DFT results

optB88-vdW//r²SCAN+rVV10 gives the reaction HfCp2Cl2 → Hf(C5H5)2Cl* + Cl* (HfCp2Cl2 = dichlorobis(cyclopentadienyl)hafnium) at a full inhibitor layer of butanethiol (bound by BuSH → C4H9S* + ½ H2; 6.1 per nm²), less one molecule per cell, on clean Cu(111) surface (surface cell area 1.48 nm²) (remark: not checked against measurements; a surface atom is drawn up, over an unknown barrier; an unconfirmed saddle; its electronic state is in doubt; the inhibitors move aside, over an unknown barrier) a TS energy relative to separated reactants of 1.44 eV, an activation barrier relative to the adsorbed state of 2.27 eV and a ΔETS, inhibited minus uninhibited surface, each at its best site of 1.78 eV.
ωB97M-V//r²SCAN+rVV10 gives the reaction O-H* + Ta(NMe2)5 → O-Ta(NMe2)4* + HNMe2 (Ta(NMe2)5 = pentakis(dimethylamido)tantalum) at a full inhibitor layer of bis(dimethylamino)dimethylsilane (bound by SiMe2(NMe2)2 + H* → SiC4H12N* + C2H7N; 2.1 per nm²) on amorphous SiO2 with 4.1 OH per nm² (1.45 nm² cell) (remark: not checked against measurements; an unconfirmed saddle; one patch of a glass that a learned potential made; the slab has a lower form) a TS energy relative to separated reactants of 0.03 eV, an activation barrier relative to the adsorbed state of 0.94 eV and a ΔETS, inhibited minus uninhibited surface, each at its best site of 1.18 eV.
ωB97M-V//r²SCAN+rVV10 predicts that the reaction O-H* + Hf(OtBu)4 → O-Hf(OtBu)3* + tBuOH (Hf(OtBu)4 = tetrakis(tert-butoxo)hafnium) at a full inhibitor layer of aniline (bound by aniline + OH* → C6H6N* + H2O; 4.2 per nm²), less one molecule per cell, on amorphous HfO₂ with 6.7×10¹⁴ OH/cm² (surface cell area 1.19 nm²) (remark: not checked against measurements; a surface atom is drawn up, over an unknown barrier; an unconfirmed saddle; one patch of a glass that a learned potential made) has a TS energy relative to separated reactants of 0.22 eV and a ΔETS, inhibited minus uninhibited surface, each at its best site of 2.34 eV.
rev-vdW-DF2//r²SCAN+rVV10 predicts that the reaction O-H* + MoO2Cl2 → O-MoO2Cl* + HCl at a full inhibitor layer of pyridine (bound by pyridine → pyridine*; 0.9 per nm²) on amorphous Al2O3 with 7.2 OH per nm² (1.11 nm² cell) (remark: not checked against measurements; one patch of a glass that a learned potential made; the slab has a lower form) has a TS energy relative to separated reactants of -0.75 eV, an activation barrier relative to the adsorbed state of 0.73 eV and an E(separated products) − E(separated reactants) of -0.92 eV.
rev-vdW-DF2//r²SCAN+rVV10 gives the reaction N-H* + MoCl5 → N-MoCl4* + HCl at a full inhibitor layer of octylphosphonic acid (bound by OctPO3H2 + NH2* → PC8H18O3* + NH3; 4.3 per nm²), less one molecule per cell, on a-Si₃N₄ slab terminated by NH₂ (4.3 nm⁻²) and NH (4.3 nm⁻²) (surface cell area 1.16 nm²) (remark: not checked against measurements; a higher saddle may lie on the way; from a constrained structure, not a true saddle; its edge-sharing tetrahedra may be unusually reactive; one patch of a glass that a learned potential made; the reference layer relaxed to a lower form; the slab has a lower form) a TS energy relative to separated reactants of 3.05 eV, an activation barrier relative to the adsorbed state of 3.51 eV and a ΔETS, inhibited minus uninhibited surface, each at its best site of 3.89 eV.
r²SCAN+rVV10 gives the reaction C4H10O3P* + H2 → BuPO3H2 + H* at a full inhibitor layer of butylphosphonic acid (bound by BuPO3H2 → PC4H10O3* + ½ H2; 5.7 per nm²) on clean Ru(0001) surface (surface cell area 1.57 nm²) (remark: this method missed its lab check on layers' densities and losses) a TS energy relative to separated reactants of 0.60 eV, a final-state energy with products adsorbed, relative to reactants at infinite separation of 0.47 eV and a reaction energy including product desorption, relative to the separated reactants, with the surface annealed of 1.28 eV.
optB88-vdW//r²SCAN+rVV10 predicts that the reaction Mo(PhEt)2 → C16H19Mo* + H* (by C-H scission; Mo(PhEt)2 = bis(ethylbenzene)molybdenum) at a full inhibitor layer of (dimethylamino)trimethylsilane (bound by SiMe3(NMe2) → SiC5H14N* + ½ H2; 2.0 per nm²) on bare W(110) (1.48 nm² cell) (remark: not checked against measurements; a structure isn't fully relaxed; an unconfirmed saddle; other bonds change too; the inhibitors move aside, over an unknown barrier) has a TS energy relative to separated reactants of 1.19 eV and a ΔETS, inhibited minus uninhibited surface, each at its best site of 4.07 eV.
HSE06-D3(BJ)//r²SCAN+rVV10 gives the reaction O-H* + MoO2Br2 → O-MoOBr2(OH)* on OH-covered Cu₂O(100) (5.6 bridging OH per nm²), a model for native Cu oxide (surface cell area 1.43 nm²) (remark: r2SCAN+rVV10 missed its lab check on barriers) a TS energy relative to separated reactants of -0.05 eV.
r²SCAN+rVV10 gives the reaction Si-H + HF → Si-F + H2 of one molecule with one Si-H bond in amorphous silicon nitride with excess silicon and 13 at.% incorporated H (SiN:H, simulated as Si₅₂N₅₆H₁₆) (mean of representative bonds, n = 3) (remark: barely checked against measurements; the glass is a bond-switching model; probably about 0.2 eV too low, to judge by coupled cluster on molecules) a TS energy (relative to the isolated molecule and bare glass) of 1.16 eV and an E_act with respect to the molecule's most favorable state next to the bond of 1.53 eV.
r²SCAN+rVV10 predicts that the reaction Mo(NtBu)2(NMe2)2 → Mo(NtBu)(NMe2)2* + NtBu* (Mo(NtBu)2(NMe2)2 = bis(tert-butylimido)bis(dimethylamido)molybdenum) at a full inhibitor layer of butanethiol (bound by BuSH → C4H9S* + ½ H2; 5.9 per nm²) on clean Mo(110) surface (surface cell area 1.54 nm²) (remark: not checked against measurements; a surface atom is drawn up, over an unknown barrier; the top may be a constrained point on the way into the layer) has a TS energy relative to separated reactants of 8.41 eV and a ΔETS, inhibited minus uninhibited surface, each at its best site of 13.24 eV.
rev-vdW-DF2 on r²SCAN+rVV10 geometries predicts that the reaction Si-O + H2S → Si-SH + H-O of one molecule with one Si-O bond in Si₂₇C₁₈O₄₅H₅₄ supercell representing low-k OSG (SiCOH) with 2 terminal methyls per 3 Si (for one representative 1.62 Å Si–O bond, attacked Si coordinated by 4 O, leaving O by 2 Si, Si–O–Si angle 139°) (remark: barely checked against measurements; the glass is a bond-switching model; probably about 0.2 eV too low, to judge by coupled cluster on molecules) has a TS energy (relative to the isolated molecule and bare glass) of 1.77 eV and an E_act with respect to the molecule's most favorable state next to the bond of 2.12 eV.
optB88-vdW//r²SCAN+rVV10 gives the reaction [C5H14NSi]* + Hf(NMe2)4 → NMe2* + [C5H14NSi]Hf(NMe2)3* (Hf(NMe2)4 = tetrakis(dimethylamido)hafnium) at a full inhibitor layer of (dimethylamino)trimethylsilane (bound by SiMe3(NMe2) → SiC5H14N* + ½ H2; 2.0 per nm²) on bare Co(0001) (1.47 nm² cell) (remark: not checked against measurements; a structure isn't fully relaxed; from a constrained structure, not a true saddle) a TS energy relative to separated reactants of 1.17 eV and an activation barrier relative to the adsorbed state of 2.28 eV.
rev-vdW-DF2//r²SCAN+rVV10 predicts that the reaction [C2H6N]* + Ru(chd)(CO)3 → [C2H6N]Ru(chd)(CO)2* + CO (Ru(chd)(CO)3 = tricarbonyl(1,3-cyclohexadiene)ruthenium) at a full inhibitor layer of bis(dimethylamino)dimethylsilane (bound by SiMe2(NMe2)2 → SiC4H12N* + C2H6N*; 1.1 per nm²), less one molecule per cell, on clean TiN(100) (surface cell area 1.78 nm²) (remark: not checked against measurements; from a constrained structure, not a true saddle) has a TS energy relative to separated reactants of 1.28 eV and an activation barrier relative to the adsorbed state of 2.14 eV.
HSE06-D3(BJ)//r²SCAN+rVV10 gives the reaction [C2H3O2]H* + HfCl4 → [C2H3O2]HfCl3* + HCl at a full inhibitor layer of acetic acid (bound by AcOH + OH* → C2H3O2* + H2O; 3.9 per nm²) on amorphous Ta2O5 with 4.7 OH per nm² (1.27 nm² cell) (remark: not checked against measurements; an unconfirmed saddle; one patch of a glass that a learned potential made; the slab has a lower form) a TS energy relative to separated reactants of -0.49 eV and an activation barrier relative to the adsorbed state of 1.47 eV.
rev-vdW-DF2//r²SCAN+rVV10 predicts that the reaction O-H* + Zr(NMe2)4 → O-Zr(NMe2)3* + HNMe2 (Zr(NMe2)4 = tetrakis(dimethylamido)zirconium) on hydroxylated (-111) surface of monoclinic ZrO₂, with 4.5 bridging OH groups per nm² (surface cell area 1.33 nm²) (remark: r2SCAN+rVV10 missed its lab check on barriers; a lower path may exist) has a TS energy relative to separated reactants of -2.00 eV.
optB88-vdW//r²SCAN+rVV10 predicts that the reaction MoCl5 → MoCl4* + Cl* at a full inhibitor layer of 3-hexyne (bound by hexyne → C6H9* + ½ H2; 3.0 per nm²) on bare Pt(111) (1.67 nm² cell) (remark: not checked against measurements; a surface atom is drawn up, over an unknown barrier; an unconfirmed saddle) has a TS energy relative to separated reactants of 0.51 eV and a ΔETS, inhibited minus uninhibited surface, each at its best site of 2.85 eV.